DFT results

Formula & System & Theory & Remark & Orders of magnitude in uptake-rate ratio, oxidized Ru over SiO$_2$, at 150 °C & Orders of magnitude in uptake-rate ratio, oxidized Ru over SiO$_2$, at 250 °C \\
\hline
disordered RuO2 layer on Ru(0001), with 3.8 OH per nm² (a model of ruthenium's native oxide) versus amorphous SiO2 with 4.1 OH per nm² & initial uptake of HfCl4 after the inhibitor (dimethylamino)trimethylsilane (100 Pa; a full layer wherever it stays), precursor at 10 Pa & transition-state theory on optB88-vdW//r2SCAN+rVV10 (no better than guessing on published processes) & r2SCAN+rVV10 missed its lab check on sticking probabilities; first steps on ideal surfaces, not a film's selectivity; one patch of a glass that a learned potential made; the slab has a lower form; this approach missed its lab check on selectivity; uptake on SiO2 may be too high; uptake on oxidised Ru is rough & 0.1 & 0.0 \\